Simulation summary

crystal; system; theory; remark; result
structural model 2 of the Si(001)/SiO2 interface; Si dangling bond (backed by three Si, a centre of the Pb family) near the interface, 1.2 Å into the Si from interface 2, total charge 0, reaction: Si-H + HF → Si-F + H2; DFT (r2SCAN); "one path at one site in one model; the products have a lower arrangement; not checked against measurements"; relative energy of the final state (zero = neutral passivated site alone + HF gas) -0.38 eV
vapor-phase oxidative addition (OA) step RhCl(CO)2 + H2O → RhH(OH)Cl(CO)2; -; PBE0-D3(BJ)//ωB97X-D3(BJ); the same calculation in ωB97M-V missed its lab check on transition metals' reaction enthalpies; reaction enthalpy ΔH_r (298 K) 37.9 kJ/mol
amorphous SiO2 film surface with an areal OH density of 4.1/nm²; "reaction Ru(PhEt)(Et-chd) → Ru(PhEt)* + Et-chd (Ru(PhEt)(Et-chd) = (1-ethyl-1,4-cyclohexadiene)(ethylbenzene)ruthenium) at a full inhibitor layer of acetic acid (bound by AcOH + OH* → C2H3O2* + H2O; 3.4 per nm²), less one molecule per cell,, 1.45 nm² cell, gas at 10 Pa"; transition-state theory on r2SCAN+rVV10; "not checked against measurements; crowded by its periodic images; from a constrained structure, not a true saddle; one patch of a glass that a learned potential made; the constraint may raise the top; the separated products may be too high; the slab has a lower form; the true top may be higher; with estimated vibrations"; "lg(r_net / s⁻¹) per site, competing pathways excluded, T = 150 °C -23.0; lg(r_net / s⁻¹) per site, competing pathways excluded, T = 250 °C -19.0; lg(r_net / s⁻¹) per site, competing pathways excluded, T = 350 °C -16.3"
a-InGaZnO (In:Ga:Zn = 4:1:1); "O atom (neighbours In at 2.15 Å (which has 5 O), In at 2.18 Å (5 O), Zn at 2.20 Å (5 O), In at 2.34 Å (6 O); 6.32 Å from the defect) at an O vacancy holding one H (charge 0; as H on metal; the missing O was bonded to 3 In and 1 Zn; nearest metals Zn at 1.6 Å, In at 2.1 Å, In at 2.2 Å, In at 3.6 Å and In at 3.6 Å)"; DFT (r2SCAN); "not checked against measurements; a learned potential made the glass; this form is never the stable one in HSE06"; "oxygen-17 isotropic hyperfine coupling (HFC) -50.6 MHz; oxygen-17 principal hyperfine parameter A of smallest magnitude -33.7 MHz; intermediate-magnitude principal value of the ¹⁷O hyperfine tensor -34.1 MHz; ¹⁷O hyperfine tensor eigenvalue of greatest magnitude -84.1 MHz"
fluorinated ZnO(10-10) in the wurtzite structure, 11.9×10¹⁴ F/cm²; reaction Zn(acac)* + F* + Sn(acac)2(g) → Zn(acac)2* + SnF(acac)(g) at a top Zn atom (originally bonded to 4 F and 1 O), 1.34 nm² cell; rev-vdW-DF2//r2SCAN+rVV10; "not checked against measurements; crowded by its periodic images; the surface is metastable, as it has a lower form"; reaction energy of the ligand's uptake -0.51 eV
insertion reaction MoCl5 + SiF2 → Mo(SiClF2)Cl4 in the gas phase; -; ωB97X-D3(BJ); -; "partial charge on the product's molybdenum atom (Hirshfeld scheme) 0.52 e; partial charge on the product's silicon atom (Hirshfeld scheme) 0.37 e"
N substituting for Zr in an isolated β-ZrNCl monolayer; -; hybrid DFT (HSE06); "the defect holds the carrier little better than the perfect sheet does; such values missed their lab check"; "(+/2+) defect level above the top of the valence band -0.39 eV; (+/2+) defect level below the bottom of the conduction band 3.28 eV; ε(+2/+1) − E_vac -7.81 eV"
the gas-phase dissociation SnCl3(NHtBu)⁺ → SnCl2(NHtBu) + Cl⁺; -; ωB97M-V//ωB97X-D3(BJ); "not checked against measurements; the ion is at best metastable"; ΔE of dissociation at 0 K 7.97 eV
gas-phase reaction AlMe2Cl + HF → AlMeFCl + CH4; -; transition-state theory on r2SCAN-D4//PBE0-D3(BJ); "not checked against measurements; the reactants first form a complex; the barrier from the reactants' complex may be much higher"; "log10(k′/s⁻¹), with k′ the pseudo-first-order rate constant at 100 Pa co-reactant and 200 °C 6.7; log10(k′/s⁻¹), with k′ the pseudo-first-order rate constant at 100 Pa co-reactant and 300 °C 6.0; log10(k′/s⁻¹), with k′ the pseudo-first-order rate constant at 100 Pa co-reactant and 400 °C 5.6"
gas-phase adduct of Nb(CH3)3Cl2 with HCl preceding protonolysis to Nb(CH3)2Cl3 and CH4; singlet; ωB97X-D3(BJ); -; "S − ΣS(free reactants) at 298 K, 1 bar -109.7 J/(mol K); Hirshfeld fragment charge (first reactant) 0.01 e"
amorphous form of Ga2O3; "Ga atom (bonded to 5 O; 3.31 Å from the defect) at interstitial H (charge +1; as a hydroxyl; nearest metals Ga at 2.4 Å, Ga at 2.5 Å, Ga at 3.0 Å, Ga at 3.3 Å and Ga at 3.4 Å)"; DFT (r2SCAN); "such values missed their lab check; a learned potential made the glass"; "C_Q(⁷¹Ga) 17.6 MHz; EFG asymmetry parameter η 0.71"
Ti(cyclo[CCHCHCHCH])Cl3 adsorbed on Si/Ti-terminated Ti5Si3(0001); -; rev-vdW-DF2; "a bond is so stretched that an adsorbate may be little more than its pieces; the program warned about an electronic state"; "shortest titanium-titanium bond from adsorbate to surface 2.69 Å; minimum bond length from adsorbed-species titanium to surface silicon 2.70 Å; minimum bond length from adsorbed-species carbon to surface silicon 2.04 Å; minimum bond length from adsorbed-species carbon to surface titanium 2.24 Å; minimum bond length from adsorbed-species hydrogen to surface titanium 2.12 Å; minimum bond length from adsorbed-species chlorine to surface titanium 2.42 Å"